First-principles data

Compound  Symmetry  System  Theory  EA [eV]
Ba3B2N4  P212121  (011) surface, ending in Ba over N, from the bulk band edges  HSE06  -0.77